## Hf-Re-Co compound Hf₂ReCo [Fm-3m], (111) face
r2SCAN meta-GGA results
work function: 3.62 eV

## B1 scandium monoselenide(100) slab
r2SCAN meta-GGA results
work function: 3.11 eV

## vanadium telluride V₇Te₁₀ [C2/m], (60-1) face
r²SCAN+rVV10 results
work function: 4.94 eV

## titanium vanadium carbide TiVC₂ [I4₁/amd], (001) face
r2SCAN meta-GGA results
work function: 4.10 eV

## TaPt [Pmma], (011) surface
r2SCAN meta-GGA results
work function: 4.67 eV

## vanadium rhenium silicide VReSi₄ [C2/m], (110) face
r2SCAN meta-GGA results
work function: 5.03 eV

## YSi3 [Cmcm], (010) surface
r²SCAN+rVV10 results
work function: 5.22 eV

## Mg-Ni compound Mg₃Ni₂ [P-3m1], (11-20) face, non-spin-polarized
r2SCAN meta-GGA results
work function: 3.73 eV

## Hf3TaWSi3N [P6322], (10-10) surface
r2SCAN meta-GGA results
work function: 4.73 eV

## ThPaC2 [R-3m], (10-14) surface
r²SCAN+rVV10 results
work function: 2.34 eV

## HfNiAl [Imma], (110) surface, no spin
r2SCAN meta-GGA results
work function: 3.82 eV

## hafnium zinc nitride Hf₂ZnN [Cmcm], (150) face
r2SCAN meta-GGA results
work function: 3.55 eV

## Ni2CuSi [I4/mmm], (100) surface, no spin
r2SCAN meta-GGA results
work function: 4.92 eV

## Hf-Ta-W compound Hf₂TaW₃ [P-3m1], (10-10) face
r2SCAN meta-GGA results
work function: 3.81 eV

## ruthenium niobium oxide Ru₂Nb₃O₁₀ [Pna2₁], (100) face
r2SCAN meta-GGA results
work function: 5.80 eV

## iron palladium(102) slab [P4/nmm]
r2SCAN meta-GGA results
work function: 4.63 eV

## Ti-Pd-Zn compound TiPd₄Zn₃ [I4/mmm], (116) face
r2SCAN meta-GGA results
work function: 4.47 eV

## Ta-Pd compound TaPd₃ [P6₃/mmc], (10-10) face
DFT-LDA results
work function: 5.12 eV

## Li₃Ta₈Ir₈Al₃Sn₅(11-20) slab [R3m]
r2SCAN meta-GGA results
work function: 4.17 eV

## scandium magnesium nitride Sc₂MgN [R-3m], (01-18) face
r2SCAN meta-GGA results
work function: 3.19 eV

## La-Cu-Al compound LaCuAl₃ [I4mm], (100) face
r2SCAN meta-GGA results
work function: 3.91 eV

## ZrIn26 [I4/mmm], (301) surface
DFT (PBEsol) results
work function: 4.00 eV

## LuTi₄C₂O₄(11-2) slab [P2/m]
r2SCAN meta-GGA results
work function: 2.63 eV

## B20 PdAl(110) slab
r2SCAN meta-GGA results
work function: 4.61 eV